Simulation summary

Calculations on ordered Sc0.5In0.5N (R-3m, no. 166) with r2SCAN meta-GGA yield a hole effective mass (harmonic mean over directions) of 0.426 m_0, a Voigt–Reuss–Hill shear modulus of 116.7 GPa, a Hill-averaged Young's modulus of 293.1 GPa, an elastic tensor component C11 of 397.9 GPa and an elastic tensor component C12 of 114.7 GPa.